Computed values

Q: What does r2SCAN+D3(BJ)-ATM give for BST 50/50 (R3m) (+2% biaxial strain parallel to (0001))?
A: The strain energy is 10.49 meV/atom and the average in-plane stress (tensile positive) is 6.514 GPa.

Task: estimate the AM05 result for CuAu-I ordered In0.5Ga0.5As (at a pressure of 4.5 GPa).
Answer: calculated VBM–CBM gap 0.25 eV
When In0.5Ga0.5As (alloy, F-43m) at ambient pressure is measured, the band gap is 0.75 eV.

Task: estimate the r2SCAN result for Hf3W3C5 (Cm).
Answer: calculated VBM–CBM gap 0.00 eV

Q: What does PBE give for ordered Mg0.5Zn0.5O (R-3m) (+2% biaxial (0001) strain at constant perpendicular cell length) (remark: without LO-TO splitting)?
A: The highest phonon wavenumber at q = 0 (without LO–TO splitting) is 497 cm^-1.

Q: What does PBEsol give for AlB2-type hafnium diboride (P6/mmm) (+2.4% biaxial (0001) strain at constant perpendicular cell length)?
A: The lowest optical phonon frequency at Γ (imaginary shown as negative) is 428.1 cm^-1.

Q: What does r2SCAN give for CSi3 (P3m1) (+1% biaxial strain parallel to (0001))?
A: The V/N is 15.0 Å3/atom.

Task: estimate the PBE+D3(BJ) result for ScSbSeTe2 (P21/m).
Answer: V/N 28.6 Å3/atom

Task: estimate the PBE result for hafnium titanium aluminum nitride (Hf2Ti2AlN3) (P6_3/mmc) (-1% biaxial strain parallel to (0001)).
Answer: V/N 12.5 Å3/atom

Q: What does revTPSS give for tungsten molybdenum chromium nitride (W2MoCrN4) (P3m1) (-1% biaxial strain parallel to (10-10)) (remark: doubtful)?
A: The DOS within ~0.2 eV of E_F is 0.450 states/eV per atom.

Q: What does PBE give for PbSrRu2O6 (Imm2) (on the lattice of BaSrRu2O6)?
A: The mean nearest-neighbour distance is 2.131 Å and the average distance from the Pb site to its 12 nearest neighbors is 2.846 Å.

Task: estimate the PBE+U result for thallium manganese indium fluoride (Tl4MnInF9) (Pmc2_1).
Answer: magnetic moment per atom 0.33 μB/atom

Task: estimate the PBEsol result for the Ta-W-Mo-Cu compound TaWMo3Cu (R3m) (remark: doubtful: it includes the strain energy of another functional's geometry).
Answer: formation energy 0.18 eV per atom

Q: What does GFN1-xTB (tight binding) give for zinc-blende GaP (F-43m)?
A: The G_VRH is 39.16 GPa, the polycrystalline Young's modulus (Hill) is 98.72 GPa, the elastic tensor component C11 is 105.3 GPa, the elastic tensor component C12 is 50.38 GPa, the elastic tensor component C44 is 49.67 GPa and the Poisson's ratio (Hill) is 0.261.
As measured, GaP (F-43m) has a shear modulus of 56.5 GPa, a Young's modulus of 140 GPa, a C11 of 141.2 GPa (cubic ZnS structure), a C12 of 62.5 GPa (cubic, single crystal), a C44 of 71.43 GPa and a Poisson's ratio of 0.31 (single crystal).

Q: What does HSE06@PBE give for elemental selenium (P3_121)?
A: The calculated VBM–CBM gap is 1.01 eV.
In the lab, Se (P3121) shows a band gap of 1.8 eV (grey (trigonal)).

Q: What does PBE give for potassium niobium sulfide (KNbS3) (R3m) ([0001] axis strained uniaxially by -0.75%)?
A: The mean lateral strain ε_lat is 0.172 %.

Q: What does LDA give for Sn2ZrTiO6 (Pmm2) (remark: doubtful)?
A: The harmonic mean of the directional hole effective masses is 0.531 m0.

Task: estimate the PBE result for spinel MgNi2O4.
Answer: magnetic moment per atom 0.29 μB/atom

Task: estimate the PBE result for ordered InP0.25As0.75 (Cm).
Answer: average distance from the In site to its 4 nearest neighbors 2.655 Å

Q: What does PBE give for cesium calcium tin bromide (Cs2CaSnBr6) (P4/mmm) (at a pressure of 0.5 GPa)?
A: The V/N is 39.0 Å3/atom.

Q: What does MACE-MPA-0 (machine-learned potential) give for WSiC2 (P-4m2)?
A: The elastic tensor component C44 is 74.27 GPa.

Q: What does r2SCAN give for LaBiAl2O6 (P42/mcm) (at 8 GPa)?
A: The V/N is 10.4 Å3/atom.

Task: estimate the HSE06@PBE result for strontium hafnium tin oxide (Sr2HfSnO6) (P4/m).
Answer: calculated direct gap E_g,dir 5.737 eV

Q: What does PBE give for GeSi9 (Cm) (on the lattice of SnSi9)?
A: The mean nearest-neighbour distance is 2.409 Å and the average distance from the Ge site to its 4 nearest neighbors is 2.456 Å.

Task: estimate the PBE+U result for rubidium manganese copper fluoride (Rb3MnCu2F9) (P4/mmm).
Answer: formation energy -2.58 eV per atom

Task: estimate the SevenNet-l3i5 (machine-learned potential) result for PtNi3GeSi3 (Pm).
Answer: G_VRH 47.81 GPa and polycrystalline Young's modulus (Hill) 130.1 GPa

Q: What does LDA give for wurtzite AlP (P63mc) (+1% uniaxial strain along [11-20])?
A: The strain energy is 0.807 meV/atom and the uniaxial normal stress (compression negative) is 1.288 GPa.

Q: What does PBE give for Cd5ZnSSe5 (Cm) ([010] axis strained uniaxially by +2.4%)?
A: The electron band mass is 0.06 m0.

Task: estimate the PBE result for the Li-Hg compound LiHg (P-6m2).
Answer: DOS within ~0.2 eV of E_F 0.431 states/eV per atom and average v_F 9.228 10⁵ m/s

Task: estimate the EAM (force field) result for TiW3 (C2/m) (-2% uniaxial strain along [010]).
Answer: strain energy 6.775 meV/atom and uniaxial normal stress (compression negative) -6.631 GPa

Q: What does RPBE give for GaAlNSb (P-6m2)?
A: The formation energy is 0.74 eV per atom.

Q: What does LDA give for Ti2S3Se (P3m1) (remark: without LO-TO splitting)?
A: The highest phonon wavenumber at q = 0 (without LO–TO splitting) is 402 cm^-1.

Q: What does PBEsol give for BiSb3Se2Te4 (Cm)?
A: The d_min(Se–first shell) is 2.817 Å and the distance from Se to its farthest first-shell neighbor is 3.091 Å.